GGA-PBEsol predicts that TaMo4 in I4/mmm, tetragonal has an electronic DOS in a window of about ±0.4 eV centered on the Fermi energy of 0.492 states/eV per atom. WC predicts that CuP4(010) in P21/c, monoclinic (thickness t = 4.8 Å) has a theoretical band gap Eg of 0.00 eV. HSE predicts that a neutral platinum monovacancy (VPt) in Zr2PtPdAl2 in P-6m2, hexagonal (36-atom cell, chemical potentials of the pure elements) (remark: doubtful: it includes the strain energy of another functional's geometry) has an energy of formation of 3.51 eV. HISS predicts that MoRu3Al2 in P4/mmm, tetragonal has an electronic DOS in a window of about ±0.2 eV centered on the Fermi energy of 0.395 states/eV per atom. r²SCAN predicts that a neutral oxygen interstitial (O_{i}) in PtPbAsO6 in P312, trigonal (cell size N_atoms = 27) has a maximum displacement of a host atom from its unrelaxed position of 0.396 angstrom. WC gives copper-site platinum (PtCu) in La2CoCuC in P4/mmm, tetragonal (1/6 substitution) an electronic DOS in a window of about ±0.4 eV centered on the Fermi energy of 0.614 states/eV per atom. r²SCAN predicts that Ba4SbTe2Cl(100) in I4/mmm, tetragonal (thickness t = 6.9 Å) has a conduction band minimum below the vacuum level of 2.16 eV. r²SCAN predicts that ruthenium-site lithium (LiRu) in L12 NbRu3 (1/24 substitution) has a lattice constant a of 3.869 angstrom, an average distance from the dopant site to its 12 nearest neighbors of 2.746 angstrom and a change in cell volume per atom of -0.223 %. HSE predicts that antimony-site bismuth (BiSb) in La3Au3Sb4 in I-43d, cubic (1/16 substitution) has a ΔE_sub of 0.37 eV. HSE gives sulfur-site chlorine (ClS) in Ta14AuS2 in R-3, rhombohedral (1/4 substitution) an electronic DOS in a window of about ±0.4 eV centered on the Fermi energy of 0.509 states/eV per atom. r²SCAN gives Te substituting for Sb in CdGaSbSe in R3m (1 in 13) (remark: doubtful) a ΔE_sub of 0.23 eV. r²SCAN gives RaSr2NiO5 in Immm, orthorhombic an electronic DOS in a window of about ±0.4 eV centered on the Fermi energy of 0.714 states/eV per atom and a largest on-site spin moment of 0.268 μ_B. HSE predicts that Ir2Rh3Co5 in P3m1, trigonal (remark: doubtful: the cell isn't fully relaxed) has a formation energy per atom of -0.10 eV per atom. HSE predicts that a neutral Sn-on-S antisite (site 7 of 8) in HfSn2PtS8 in P3m1 (36-atom cell) (remark: doubtful) has a theoretical widest DOS gap near the Fermi level EF of 0.406 eV. HSE predicts that ZrTaAlC in Imm2, orthorhombic (remark: doubtful: it includes the strain energy of another functional's geometry) has a formation energy per atom of -0.74 eV per atom. r²SCAN predicts that phosphorus-site carbon (CP) in BeGePAs in I212121, orthorhombic (1/16 substitution) (remark: doubtful) has a ΔE_sub of 2.55 eV. MACE-MPA-0 (machine-learned potential) predicts that BaPbSrCaTe4 in P2/m, monoclinic has a formation energy per atom of -1.39 eV per atom. PBEsol+SOC gives Ru substituting for V in LaVO4 in P21/c (1 in 4) a M_tot per cell of 0.984 μ_B, a largest on-site spin moment of 0.592 μ_B and a magnitude of the largest atomic orbital magnetic moment of 0.054 μ_B. HSE predicts that ScAg3AsPO8 in Cm has a formation energy per atom of -1.73 eV per atom. r²SCAN gives Ti2CoGa3(10-10) in P63/mmc, hexagonal (thickness t = 13.0 Å) a magnetic moment per atom of 0.47 μB per atom. WC gives nickel-site gold (AuNi) (next to 3 Sb) in La2Ni2SbP in P-6m2, hexagonal (1/8 substitution) (remark: doubtful: it includes the strain energy of another functional's geometry) a ΔE_sub of 0.27 eV. r²SCAN predicts that Y2Ag2Mg3 in C2/m, monoclinic has a density ρ of 4.748 g/cc, a mean NN distance of 2.846 angstrom, a lattice constant a of 10.16 angstrom, a unit cell dimension b of 4.643 angstrom, a lattice parameter c of 7.468 angstrom and a lattice angle β of the conventional cell of 112.1 °. HSE06+D3(BJ) predicts that a sheet of Sn4PtS5Se5 in Cm (2 layers) has a theoretical smallest valence-to-conduction band gap at the same k-point of 1.668 eV. r²SCAN+D3(BJ)-ATM gives a neutral Zn vacancy (site 2 of 6) in Mg3Zn8Ga in Cm (36-atom cell, from the pure elements) an energy of formation of 0.46 eV.